Calculated properties

- Föppl-structure LiO, +0.8% biaxial strain in the (0001) plane: LDA E_strain 0.719 meV per atom, ⟨σ_∥⟩ (tension positive) 1.810 GPa
- rhombohedral BaBiO3, +2.25% biaxial strain in the (11-20) plane: PBEsol (remark: doubtful: the cells may differ in a second way, such as a distortion that only some of them made, so their differences needn't come from the stated change) E_strain 3.978 meV per atom
- GaBiO4 (space group Cmmm), +2.25% shear strain between [100] and [001]: BEEF-vdW E_strain 0.938 meV per atom, shear component of the stress tensor 1.068 GPa
- CdHg4Se3Te2 (space group Imm2), +1.6% biaxial strain in the (001) plane: Stillinger-Weber (force field) E_strain 2.777 meV per atom, ⟨σ_∥⟩ (tension positive) 0.910 GPa